DFT results

## La2IrIn8 in P4/mmm
anisotropic Eliashberg theory in PBEsol results
superconducting transition temperature from anisotropic Eliashberg theory: 0.0 K